{"formula": "Rb2NbSeBr4Cl", "sg": "I4mm", "xc": "PBEsol", "max. Γ phonon freq. (computed cell) [cm-1]": 338.3, "mixing energy relative to Rb2NbSeCl5 and Rb2NbSeBr5 in the I4mm structure [meV per atom]": 5.634}
{"formula": "Ru2NiAl3", "sg": "P4/mmm", "xc": "SevenNet-l3i5 (machine-learned potential)", "formation energy per atom [eV/atom]": -0.68}
{"formula": "Ti2NbV2Fe", "sg": "C2/m", "case": "biaxial ε∥ = -1.5%, (100) plane", "xc": "r²SCAN", "energy difference ΔE with respect to the unstrained lattice [meV per atom]": 5.818, "average in-plane stress (tensile positive) [GPa]": -4.094}
{"formula": "Y3GaInN5", "sg": "Imm2", "xc": "PET-OMat-S+D3(BJ) (machine-learned potential)", "mean atomic volume [Å3/atom]": 13.3}
{"formula": "BaRhSi3", "sg": "Fmm2", "xc": "BEEF-vdW", "computed band gap [eV]": 0.00}
{"formula": "Sr2LaNi", "sg": "P4mm", "xc": "PBEsol", "remark": "without LO-TO splitting", "maximum zone-center phonon frequency (no LO-TO splitting) [cm-1]": 142}
{"formula": "Na5CuSb2", "sg": "R-3m", "xc": "PBEsol", "stiffness matrix element C13 [GPa]": 5.94, "stiffness matrix element C33 [GPa]": 58.72, "stiffness matrix element C44 [GPa]": 1.05, "polycrystalline Poisson's ratio ν (Hill average)": 0.373}
{"formula": "ordered Cs1.5Rb0.5LiP", "sg": "Pm", "case": "-1.5% strain applied along the [100] axis", "xc": "PBEsol", "mean atomic volume [Å3/atom]": 32.9}
{"formula": "Ca3PIBr2", "sg": "P4/mmm", "xc": "r²SCAN", "hole effective mass mh* harmonically averaged over directions [m0]": 0.428}
{"formula": "Cu2HgGeTe2SSe", "sg": "Cm", "case": "+2.4% strain applied along the [001] axis", "xc": "r2SCAN+SOC", "mean atomic volume [Å3/atom]": 25.2}
{"formula": "Ag3AuSn", "sg": "Cm", "xc": "r²SCAN", "ρ [g cm⁻³]": 11.46, "avg. NN distance rNN [Å]": 2.890, "lattice parameter a [Å]": 9.087, "b-axis length [Å]": 4.290, "c lattice constant [Å]": 6.400, "β (conventional cell) [degrees]": 132.1}
{"formula": "ordered Cs0.5Rb0.5H2N", "sg": "Pm", "case": "biaxial ε∥ = -1.5%, (001) plane", "xc": "DD-r2SCANH", "computed band gap [eV]": 5.23}